First-principles data

LiNiO₂ (space group P2/c, no. 13); r²SCAN+U; mass per unit volume: 4.84 g/cc; signed distance to the hull of all other phases (positive above): 4 meV atom⁻¹ [experiment: LiNiO2 (R-3m): density = 4.8 g/cm³]
CsCa₂Br₅ (space group I4/mcm, no. 140); r²SCAN+rVV10; mass per unit volume: 4.04 g/cc; E_coh per atom: 3.81 eV/atom
AgNiF₃ (space group R3̄, no. 148); r²SCAN; mass per unit volume: 5.55 g/cc; signed distance to the hull of all other phases (positive above): 33 meV atom⁻¹; E_coh per atom: 3.83 eV/atom
CsCrP2S7 (space group C2); GGA-PBE; mass per unit volume: 2.58 g/cc; signed distance to the hull of all other phases (positive above): -18 meV atom⁻¹; E_coh per atom: 3.61 eV/atom
AuI₂ (space group P2₁/c, no. 14); r²SCAN+rVV10; mass per unit volume: 7.62 g/cc; E_coh per atom: 2.25 eV/atom; total DOS at the Fermi energy: 0.475 per eV per atom
Li₃Ni₂Mn₃O₈ (space group C2/m, no. 12); r²SCAN+rVV10; mass per unit volume: 5.15 g/cc; signed distance to the hull of all other phases (positive above): 65 meV atom⁻¹; E_coh per atom: 4.91 eV/atom
BeI₂ (space group I4̄2d, no. 122), no spin; r²SCAN+rVV10; mass per unit volume: 4.54 g/cc; E_coh per atom: 2.91 eV/atom [experiment: BeI2 (phase not stated): cohesive energy = 2.52 eV per atom (heats of formation); BeI2 (tetragonal): density = 4.2 g/cm³ (298 K)]
Nb₉O₁₈I₁₀ (space group P1̄, no. 2); r²SCAN+rVV10; mass per unit volume: 5.13 g/cc; signed distance to the hull of all other phases (positive above): 11 meV atom⁻¹; E_coh per atom: 5.59 eV/atom
BeCN₂ (space group Fdd2, no. 43); r²SCAN; mass per unit volume: 2.13 g/cc; E_coh per atom: 5.72 eV/atom
Ba₂LaTaO₆ (space group P2₁/c, no. 14); GGA-PBE; mass per unit volume: 6.97 g/cc; signed distance to the hull of all other phases (positive above): -9 meV atom⁻¹; E_coh per atom: 6.58 eV/atom
Mg₄Ni₂SiO₈ (space group I4/mmm, no. 139); r²SCAN+U; mass per unit volume: 4.32 g/cc
V₂CoB₆ (space group P6/mmm, no. 191); GGA-PBE; mass per unit volume: 5.45 g/cc; signed distance to the hull of all other phases (positive above): 70 meV atom⁻¹; E_coh per atom: 6.44 eV/atom; total DOS at the Fermi energy: 0.26 per eV per atom